First-principles data

1. single Ag adatom on Ag(111) with 3% in-plane biaxial compression: r2SCAN+rVV10 shortest adatom–Ag bond length at the saddle point of the hop with the lowest activation energy 2.66 Å, zTS − z_top(clean) for the lowest-barrier hop 2.13 Å, Bader charge at the saddle point for the most favorable hop 0.03 e, Hirshfeld spin moment (absolute value) of the diffusing adatom at the top of the lowest hopping barrier 0.00 Bohr magnetons